Computed values

LiScAlBiO6 (R3) / WC / electron effective mass 0.38 m_e